Crystal; Space group; Functional; Result
CrNbN2; P3m1; MACE-MPA-0 (machine-learned potential); "GH 57.65 GPa; Hill-averaged Young's modulus 156.4 GPa; elastic constant C11 271.7 GPa; elastic constant C12 162.8 GPa; elastic constant C13 129.8 GPa; elastic constant C33 255.6 GPa"
HfSe2; No. 205; PBE+D3(BJ); "GH 32.38 GPa; Hill-averaged Young's modulus 87.01 GPa; relative energy (octahedral 1T polymorph taken as zero) 289.8 meV atom⁻¹; Hill-averaged Poisson ratio 0.344; polycrystalline longitudinal elastic wave velocity vl 4.124 km s⁻¹; polycrystalline transverse sound velocity 2.014 km s⁻¹"
ITl; No. 225; PET-MAD-S 1.6 (machine-learned potential); "GH 5.02 GPa; Hill-averaged Young's modulus 13.59 GPa; elastic constant C11 38.38 GPa; elastic constant C12 3.88 GPa; elastic constant C44 1.44 GPa"
ordered Mg0.25Cd0.5Zn0.25Te; No. 8; MACE-MPA-0+D3(BJ) (machine-learned potential); "GH 12.50 GPa; Hill-averaged Young's modulus 34.13 GPa; Hill-averaged Poisson ratio 0.365; polycrystalline longitudinal elastic wave velocity vl 3.366 km s⁻¹; polycrystalline transverse sound velocity 1.550 km s⁻¹; elastic Debye temperature θD 162.2 K"
ordered Ba0.5Sr0.5H2; No. 123; PET-MAD-S 1.6 (machine-learned potential); "GH 28.39 GPa; Hill-averaged Young's modulus 65.15 GPa; elastic constant C11 68.71 GPa; elastic constant C12 5.86 GPa; elastic constant C13 15.62 GPa; elastic constant C33 66.06 GPa"
Al5Ta3; No. 123; PET-OMAD-S (machine-learned potential); "GH 73.67 GPa; Hill-averaged Young's modulus 187.8 GPa; elastic constant C11 191.8 GPa; elastic constant C12 131.8 GPa; elastic constant C13 90.83 GPa; elastic constant C33 239.6 GPa"
LaMg4NaP4; No. 10; PET-OMat-S+D3(BJ) (machine-learned potential); "GH 38.39 GPa; Hill-averaged Young's modulus 94.34 GPa"
Cl4P4W6Y; No. 2; PET-MAD-S 1.6 (machine-learned potential); "GH 31.94 GPa; Hill-averaged Young's modulus 80.97 GPa"
Cu5Pt3; No. 187; EAM (force field); "GH 32.95 GPa; Hill-averaged Young's modulus 92.98 GPa; elastic constant C11 215.7 GPa; elastic constant C12 181.9 GPa; elastic constant C13 109.8 GPa; elastic constant C33 329.9 GPa"
TiMoAl4; Amm2; PET-OMAD-S (machine-learned potential); "GH 74.53 GPa; Hill-averaged Young's modulus 185.4 GPa"
BeCu2Ni; No. 123; MACE-MPA-0 (machine-learned potential); "GH 67.02 GPa; Hill-averaged Young's modulus 176.3 GPa; elastic constant C11 206.7 GPa; elastic constant C12 156.3 GPa; elastic constant C13 126.5 GPa; elastic constant C33 204.2 GPa"
GeO7Sc2Sn; No. 8; MACE-MPA-0 (machine-learned potential); "GH 43.07 GPa; Hill-averaged Young's modulus 115.1 GPa; Hill-averaged Poisson ratio 0.336; polycrystalline longitudinal elastic wave velocity vl 6.368 km s⁻¹; polycrystalline transverse sound velocity 3.165 km s⁻¹; elastic Debye temperature θD 440.8 K"